Computed values

HSE06 predicts that a free-standing 2D crystal of Al2CrMnO4Cl4 in Fmm2 (1 layer thick) has a maximum site-projected spin moment of 3.371 μ_B.

PBE predicts that HfMnO3 in R3c has a maximum site-projected spin moment of 4.636 μ_B.

PBE predicts that a free-standing 2D crystal of FeCr2InO4Cl4 (remark: not the ground state) has a maximum site-projected spin moment of 3.667 μ_B and an enthalpy of mixing from the two-dimensional end members InCr3O4Cl4 and InFe3O4Cl4 of the same structure type of 6.574 meV/atom.

PBE gives a neutral Si vacancy (site 2 of 2) in alpha-Si3N4 (supercell of 28 atoms) (remark: doubtful) a maximum site-projected spin moment of 0.612 μ_B.

PBEsol predicts that In substituting for W in a sheet of WSeTe (1 in 12) has a maximum site-projected spin moment of 0.123 μ_B.

r²SCAN+rVV10 predicts that CoLiF4(010) surface in P2_1/c (9.6 Å thick) (remark: not the ground state) has a maximum site-projected spin moment of 3.052 μ_B.

LDA predicts that a neutral Mo vacancy in 2H-MoS2 in P6_3/mmc (supercell of 24 atoms) has a maximum site-projected spin moment of 0.001 μ_B.

PBEsol predicts that a thin (010)-oriented layer of Cu2Ni (about 11 Å thick, with silver in place of the outermost copper) (remark: doubtful) has a maximum site-projected spin moment of 0.289 μ_B.

PBEsol+U gives CoMgF4(010) surface in Cmmm (13.2 Å thick) a maximum site-projected spin moment of 2.730 μ_B.

LDA+U predicts that H12CrN4Cl2I in C2/m has a maximum site-projected spin moment of 2.543 μ_B.

PBEsol+D3 gives a neutral In vacancy (site 2 of 2) in Al2GaIn2P5 in Cm (supercell of 30 atoms) a maximum site-projected spin moment of 0.212 μ_B.

r2SCAN predicts that a neutral Ge vacancy (site 3 of 5) in SiGe5N8 in Pm (supercell of 28 atoms) (remark: doubtful) has a maximum site-projected spin moment of 0.647 μ_B.